{"formula": "Ni20Ga3B6", "sg": "Fm-3m", "xc": "r2SCAN meta-GGA", "shear modulus [GPa]": 89, "Young's modulus [GPa]": 238}
{"formula": "Nb2VS4", "sg": "Pnnm", "case": "(120) surface", "xc": "r2SCAN meta-GGA", "surface energy [J/m²]": 1.33}
{"formula": "Hf2GeSi3", "sg": "Pmmn", "case": "compare: mixture", "xc": "DFT (PBEsol)", "volume in PBEsol [Å³ per atom]": 16.26, "formation energy in PBEsol [eV per atom]": -0.635}
{"formula": "Sr3Cl2F4", "sg": "I4/mmm", "xc": "HSE06 hybrid DFT", "calculated band gap [eV]": 7.55}
{"formula": "Cd2BeTe3", "sg": "Cmc21", "xc": "QSGW with the vertex", "band gap by QSGW with the vertex [eV]": 2.71, "least direct gap by QSGW with the vertex [eV]": 2.71}
{"formula": "CaLa2Pd2", "sg": "R-3", "xc": "r2SCAN meta-GGA", "density [g/cm³]": 6.41, "energy above competing phases [meV/atom]": 6, "cohesive energy [eV/atom]": 4.30, "states at Fermi level [per eV per atom]": 0.81}
{"formula": "Sc6Hf15C19", "sg": "P-3", "xc": "r2SCAN meta-GGA", "density [g/cm³]": 9.89, "energy above competing phases [meV/atom]": 70, "cohesive energy [eV/atom]": 7.51, "states at Fermi level [per eV per atom]": 0.07}
{"formula": "CuIr7O17", "sg": "P-1", "xc": "r2SCAN meta-GGA", "density [g/cm³]": 10.59, "energy above competing phases [meV/atom]": 50, "cohesive energy [eV/atom]": 4.91, "states at Fermi level [per eV per atom]": 0.46}